Computed values

## Föppl-structure lithium peroxide, -1.5% uniaxial strain along [11-20], other dimensions held
WC results
E_strained − E_unstrained: 0.964 meV per atom
uniaxial normal stress (compression negative): -2.592 GPa

## moganite (silica), +0.5% biaxial strain in the (010) plane
r2SCAN+D3(BJ)-ATM results
E_strained − E_unstrained: 0.200 meV per atom
direction-averaged in-plane stress σip (positive for tension): 0.512 GPa

## Ca3SeC3 in P-6m2, -1% biaxial strain in the (0001) plane
PET-MAD-S 1.6+D3(BJ) (machine-learned potential) results
E_strained − E_unstrained: 2.040 meV per atom
direction-averaged in-plane stress σip (positive for tension): -1.745 GPa

## InGaZnO4 in R3m, -4.5% uniaxial strain along [11-20]
PET-OMat-S (machine-learned potential) results
E_strained − E_unstrained: 12.64 meV per atom
uniaxial normal stress (compression negative): -7.486 GPa

## CuCdGaS3 in Cm, +1.5% biaxial strain in the (001) plane
r2SCAN results
E_strained − E_unstrained: 2.735 meV per atom
direction-averaged in-plane stress σip (positive for tension): 1.401 GPa

## Be2Hg2ZnS5 in I-4m2, -2.4% uniaxial strain along [110]
r2SCAN results
E_strained − E_unstrained: 2.019 meV per atom
uniaxial normal stress (compression negative): -1.343 GPa

## indium niobate in Pnc2, +2.4% biaxial strain in the (001) plane
PET-OMat-S (machine-learned potential) results
E_strained − E_unstrained: 11.39 meV per atom
direction-averaged in-plane stress σip (positive for tension): 5.907 GPa

## Ruddlesden-Popper barium orthostannate in I4/mmm, +1.6% biaxial strain in the (001) plane
PBEsol results
E_strained − E_unstrained: 4.797 meV per atom
direction-averaged in-plane stress σip (positive for tension): 2.864 GPa